DFT results

Fe (iron) [Im-3m, cubic], H at a vacancy trap site, FM, with equilibrium vacancies, at 1 bar H$_{2}$, compound formation neglected by PBEsol on rescaled RPBE geometries (remark: not checked against measurements) => log10 of the equilibrium concentration of dissolved H in atoms per host atom at 100 °C -27.1, log10 of the equilibrium concentration of dissolved H in atoms per host atom at 400 °C -16.1, log10 of the equilibrium concentration of dissolved H in atoms per host atom at 800 °C -10.9
W (tungsten) [Im-3m, cubic], H$_{\mathrm{i}}$ center, 1 bar H$_{2}$ atmosphere, in the absence of compound formation by r²SCAN+rVV10 on rescaled r²SCAN geometries => log10 of the equilibrium concentration of dissolved H in atoms per host atom at 100 °C -16.2, log10 of the equilibrium concentration of dissolved H in atoms per host atom at 400 °C -10.3, log10 of the equilibrium concentration of dissolved H in atoms per host atom at 800 °C -7.5
Co (cobalt) [Fm-3m, cubic], H$_{\mathrm{i}}$ center, FM, at 1 bar H$_{2}$, compound formation neglected by PBEsol on rescaled RPBE geometries => log10 of the equilibrium concentration of dissolved H in atoms per host atom at 400 °C -2.5, log10 of the equilibrium concentration of dissolved H in atoms per host atom at 800 °C -2.8
Al (aluminum) [Fm-3m, cubic], H at a vacancy trap site, vacancies in thermal equilibrium, H$_{2}$ partial pressure of 1 bar, neglecting compound formation by DFT-r2SCAN (remark: not checked against measurements) => log10 of the equilibrium concentration of dissolved H in atoms per host atom at 100 °C -18.1, log10 of the equilibrium concentration of dissolved H in atoms per host atom at 400 °C -11.1, log10 of the equilibrium concentration of dissolved H in atoms per host atom at 800 °C -7.9
W$_{2}$C (ditungsten carbide) [P-31m, trigonal], H$_{\mathrm{i}}$ center, 1 bar H$_{2}$ atmosphere, in the absence of compound formation by r²SCAN+rVV10 on rescaled r²SCAN geometries (remark: not checked against measurements) => log10 of the equilibrium concentration of dissolved H in atoms per host atom at 100 °C -10.5, log10 of the equilibrium concentration of dissolved H in atoms per host atom at 400 °C -7.2, log10 of the equilibrium concentration of dissolved H in atoms per host atom at 800 °C -5.7
ZrSi$_{2}$ (zirconium disilicide) [Cmcm, orthorhombic], H$_{\mathrm{i}}$ center, 1 bar H$_{2}$ atmosphere, in the absence of compound formation by DFT-r2SCAN (remark: not checked against measurements) => log10 of the equilibrium concentration of dissolved H in atoms per host atom at 100 °C -16.7, log10 of the equilibrium concentration of dissolved H in atoms per host atom at 400 °C -10.7, log10 of the equilibrium concentration of dissolved H in atoms per host atom at 800 °C -7.9
ZrC (zirconium carbide) [Fm-3m, cubic], H$_{\mathrm{i}}$ center, 1 bar H$_{2}$ atmosphere, in the absence of compound formation by PBEsol on rescaled r²SCAN geometries (remark: not checked against measurements) => log10 of the equilibrium concentration of dissolved H in atoms per host atom at 100 °C -11.4, log10 of the equilibrium concentration of dissolved H in atoms per host atom at 400 °C -7.7, log10 of the equilibrium concentration of dissolved H in atoms per host atom at 800 °C -6.0
V$_{2}$AlC (vanadium aluminum carbide) [P6$_{3}$/mmc, hexagonal], H$_{\mathrm{i}}$ center, 1 bar H$_{2}$ atmosphere, in the absence of compound formation by r²SCAN+rVV10 on rescaled r²SCAN geometries (remark: not checked against measurements) => log10 of the equilibrium concentration of dissolved H in atoms per host atom at 100 °C -6.8, log10 of the equilibrium concentration of dissolved H in atoms per host atom at 400 °C -5.4, log10 of the equilibrium concentration of dissolved H in atoms per host atom at 800 °C -4.7
Zr [P63/mmc], H trapped at a vacancy, vacancies in equilibrium, under 1 bar of H2, if no compound forms by RPBE on rescaled r²SCAN geometries (remark: not checked against measurements) => log10 of the equilibrium concentration of dissolved H in atoms per host atom at 100 °C -22.5, log10 of the equilibrium concentration of dissolved H in atoms per host atom at 400 °C -13.7, log10 of the equilibrium concentration of dissolved H in atoms per host atom at 800 °C -9.6
V (vanadium) [Im-3m, cubic], H$_{\mathrm{i}}$ center, 1 bar H$_{2}$ atmosphere, in the absence of compound formation by PBEsol on rescaled r²SCAN geometries (remark: run without spin, though r2SCAN would give the crystal moments; beyond the dilute limit, so only a formal value) => log10 of the equilibrium concentration of dissolved H in atoms per host atom at 100 °C 3.2, log10 of the equilibrium concentration of dissolved H in atoms per host atom at 400 °C 0.5, log10 of the equilibrium concentration of dissolved H in atoms per host atom at 800 °C -0.8
WC (tungsten carbide) [P-6m2, hexagonal], H$_{\mathrm{i}}$ center, 1 bar H$_{2}$ atmosphere, in the absence of compound formation by DFT-r2SCAN (remark: not checked against measurements) => log10 of the equilibrium concentration of dissolved H in atoms per host atom at 100 °C -13.1, log10 of the equilibrium concentration of dissolved H in atoms per host atom at 400 °C -8.9, log10 of the equilibrium concentration of dissolved H in atoms per host atom at 800 °C -7.0
VN (vanadium nitride) [P-6m2, hexagonal], H$_{\mathrm{i}}$ center, 1 bar H$_{2}$ atmosphere, in the absence of compound formation by r²SCAN+rVV10 on rescaled r²SCAN geometries (remark: not checked against measurements) => log10 of the equilibrium concentration of dissolved H in atoms per host atom at 100 °C -17.2, log10 of the equilibrium concentration of dissolved H in atoms per host atom at 400 °C -11.3, log10 of the equilibrium concentration of dissolved H in atoms per host atom at 800 °C -8.6
Mo (molybdenum) [Im-3m, cubic], H at a vacancy trap site, vacancies in thermal equilibrium, H$_{2}$ partial pressure of 1 bar, neglecting compound formation by RPBE on rescaled r²SCAN geometries (remark: not checked against measurements) => log10 of the equilibrium concentration of dissolved H in atoms per host atom at 100 °C -35.9, log10 of the equilibrium concentration of dissolved H in atoms per host atom at 400 °C -20.8, log10 of the equilibrium concentration of dissolved H in atoms per host atom at 800 °C -13.7
Ta (tantalum) [Im-3m, cubic], H$_{\mathrm{i}}$ center, 1 bar H$_{2}$ atmosphere, in the absence of compound formation by DFT-r2SCAN (remark: beyond the dilute limit, so only a formal value) => log10 of the equilibrium concentration of dissolved H in atoms per host atom at 100 °C 3.1, log10 of the equilibrium concentration of dissolved H in atoms per host atom at 400 °C 0.4, log10 of the equilibrium concentration of dissolved H in atoms per host atom at 800 °C -0.8
Ti$_{2}$CN [I4$_{1}$/amd, tetragonal], H$_{\mathrm{i}}$ center, 1 bar H$_{2}$ atmosphere, in the absence of compound formation by RPBE on rescaled r²SCAN geometries (remark: not checked against measurements) => log10 of the equilibrium concentration of dissolved H in atoms per host atom at 100 °C -27.3, log10 of the equilibrium concentration of dissolved H in atoms per host atom at 400 °C -16.7, log10 of the equilibrium concentration of dissolved H in atoms per host atom at 800 °C -11.8
NiAl [Pm-3m], interstitial H, under 1 bar of H2, if no compound forms by DFT-r2SCAN (remark: not checked against measurements) => log10 of the equilibrium concentration of dissolved H in atoms per host atom at 100 °C -13.5, log10 of the equilibrium concentration of dissolved H in atoms per host atom at 400 °C -8.9, log10 of the equilibrium concentration of dissolved H in atoms per host atom at 800 °C -6.7
WN [Pm-3m], interstitial H, under 1 bar of H2, if no compound forms by PBEsol on rescaled r²SCAN geometries (remark: not checked against measurements; beyond the dilute limit, so only a formal value) => log10 of the equilibrium concentration of dissolved H in atoms per host atom at 100 °C -1.6
RuO$_{2}$ (ruthenium dioxide) [P4$_{2}$/mnm, tetragonal], H$_{\mathrm{i}}$ center, 1 bar H$_{2}$ atmosphere, in the absence of compound formation by r²SCAN+rVV10 on rescaled r²SCAN geometries (remark: not checked against measurements; run without spin, though r2SCAN would give the crystal moments; beyond the dilute limit, so only a formal value) => log10 of the equilibrium concentration of dissolved H in atoms per host atom at 100 °C -1.6
Mo$_{3}$Si (trimolybdenum silicide) [Pm-3n, cubic], H$_{\mathrm{i}}$ center, 1 bar H$_{2}$ atmosphere, in the absence of compound formation by PBEsol on rescaled r²SCAN geometries (remark: not checked against measurements) => log10 of the equilibrium concentration of dissolved H in atoms per host atom at 100 °C -16.2, log10 of the equilibrium concentration of dissolved H in atoms per host atom at 400 °C -10.3, log10 of the equilibrium concentration of dissolved H in atoms per host atom at 800 °C -7.6
MoP [P-6m2], interstitial H, under 1 bar of H2, if no compound forms by DFT-r2SCAN (remark: not checked against measurements) => log10 of the equilibrium concentration of dissolved H in atoms per host atom at 100 °C -10.8, log10 of the equilibrium concentration of dissolved H in atoms per host atom at 400 °C -7.7, log10 of the equilibrium concentration of dissolved H in atoms per host atom at 800 °C -6.2
NbC (niobium carbide) [Fm-3m, cubic], H$_{\mathrm{i}}$ center, 1 bar H$_{2}$ atmosphere, in the absence of compound formation by PBEsol on rescaled r²SCAN geometries (remark: not checked against measurements; the defect's cell may have distorted, which slightly raises its energy) => log10 of the equilibrium concentration of dissolved H in atoms per host atom at 100 °C -29.9, log10 of the equilibrium concentration of dissolved H in atoms per host atom at 400 °C -18.0, log10 of the equilibrium concentration of dissolved H in atoms per host atom at 800 °C -12.4
Ti [P63/mmc], H trapped at a vacancy, vacancies in equilibrium, under 1 bar of H2, if no compound forms by DFT-r2SCAN (remark: not checked against measurements) => log10 of the equilibrium concentration of dissolved H in atoms per host atom at 100 °C -23.3, log10 of the equilibrium concentration of dissolved H in atoms per host atom at 400 °C -14.1, log10 of the equilibrium concentration of dissolved H in atoms per host atom at 800 °C -9.9
Ag (silver) [Fm-3m, cubic], H at a vacancy trap site, vacancies in thermal equilibrium, H$_{2}$ partial pressure of 1 bar, neglecting compound formation by r²SCAN+rVV10 on rescaled r²SCAN geometries (remark: not checked against measurements) => log10 of the equilibrium concentration of dissolved H in atoms per host atom at 100 °C -20.3, log10 of the equilibrium concentration of dissolved H in atoms per host atom at 400 °C -12.2, log10 of the equilibrium concentration of dissolved H in atoms per host atom at 800 °C -8.3
titanium aluminum carbide Ti$_{2}$AlC [P6$_{3}$/mmc, hexagonal], H$_{\mathrm{i}}$ center, 1 bar H$_{2}$ atmosphere, in the absence of compound formation by DFT-r2SCAN (remark: not checked against measurements) => log10 of the equilibrium concentration of dissolved H in atoms per host atom at 800 °C -2.4
CuAl$_{2}$ (copper dialuminide) [I4/mcm, tetragonal], H$_{\mathrm{i}}$ center, 1 bar H$_{2}$ atmosphere, in the absence of compound formation by RPBE on rescaled r²SCAN geometries (remark: not checked against measurements) => log10 of the equilibrium concentration of dissolved H in atoms per host atom at 100 °C -9.6, log10 of the equilibrium concentration of dissolved H in atoms per host atom at 400 °C -6.7, log10 of the equilibrium concentration of dissolved H in atoms per host atom at 800 °C -5.3
TiC (titanium carbide) [Fm-3m, cubic], H$_{\mathrm{i}}$ center, 1 bar H$_{2}$ atmosphere, in the absence of compound formation by RPBE on rescaled r²SCAN geometries (remark: not checked against measurements) => log10 of the equilibrium concentration of dissolved H in atoms per host atom at 100 °C -19.0, log10 of the equilibrium concentration of dissolved H in atoms per host atom at 400 °C -11.9, log10 of the equilibrium concentration of dissolved H in atoms per host atom at 800 °C -8.7
V$_{2}$N (divanadium nitride) [P-31m, trigonal], H$_{\mathrm{i}}$ center, 1 bar H$_{2}$ atmosphere, in the absence of compound formation by PBEsol on rescaled r²SCAN geometries (remark: not checked against measurements) => log10 of the equilibrium concentration of dissolved H in atoms per host atom at 400 °C -2.0, log10 of the equilibrium concentration of dissolved H in atoms per host atom at 800 °C -2.7
Nb$_{2}$N (diniobium nitride) [P-31m, trigonal], H$_{\mathrm{i}}$ center, 1 bar H$_{2}$ atmosphere, in the absence of compound formation by RPBE on rescaled r²SCAN geometries (remark: not checked against measurements) => log10 of the equilibrium concentration of dissolved H in atoms per host atom at 100 °C -5.1, log10 of the equilibrium concentration of dissolved H in atoms per host atom at 400 °C -4.5, log10 of the equilibrium concentration of dissolved H in atoms per host atom at 800 °C -4.2
Ni$_{3}$Al (trinickel aluminide) [Pm-3m, cubic], H$_{\mathrm{i}}$ center, 1 bar H$_{2}$ atmosphere, in the absence of compound formation by RPBE on rescaled r²SCAN geometries (remark: not checked against measurements; run without spin, though r2SCAN would give the crystal moments; beyond the dilute limit, so only a formal value) => log10 of the equilibrium concentration of dissolved H in atoms per host atom at 100 °C 0.1, log10 of the equilibrium concentration of dissolved H in atoms per host atom at 400 °C -1.7